Simulation summary

formula & symmetry & case & functional & result \\
\hline
Sn$_2$Re$_2$STe$_7$ & P3m1, No. 156 & - & GGA-PBEsol & density of electronic states g(E) within roughly 0.4 eV on either side of the Fermi level 0.612 states/eV per atom \\
TiTa$_2$SnS$_8$ & P2/m, No. 10 & - & r2SCAN+D3(BJ)-ATM & density of electronic states g(E) within roughly 0.4 eV on either side of the Fermi level 0.452 states/eV per atom \\
Nb$_5$WC$_3$N$_3$ & P3m1, No. 156 & -1.5% biaxial strain in the (10-10) plane & r²SCAN & density of electronic states g(E) within roughly 0.4 eV on either side of the Fermi level 0.354 states/eV per atom; strain energy E$_s$ 11.26 meV per atom; average in-plane stress (tensile positive) -11.08 GPa \\
Mn$_2$Fe$_3$Ga$_4$ & P$\bar{3}$m1, No. 164 & at 12 GPa & GGA-PBEsol & density of electronic states g(E) within roughly 0.2 eV on either side of the Fermi level 0.848 states/eV per atom; DOS spin polarization near E$_F$ -18.51 %; highest spin magnetic moment among all atomic sites 1.829 μB \\